DFT results

## ordered Na0.5Li0.5BCl4 in #38
DFT (PBEsol) results
density: 2.006 g/cm^3
mean distance to the closest neighbouring atom: 1.984 Å
lattice parameter a: 8.404 Å
unit cell dimension b: 7.859 Å
lattice parameter c: 8.400 Å
avg. 1NN shell distance (Cl site): 1.853 Å